Compound, Space group, System, Theory, Lowest optical phonon at the zone centre (negative if imaginary) [cm⁻¹]
antimony(III) telluride, -, "nanosheet, in-plane εxx = εyy = -1.5%", LDA, 49.45
AlC2LiO6, No. 148, -, MACE-MPA-0 (machine-learned potential), 208.8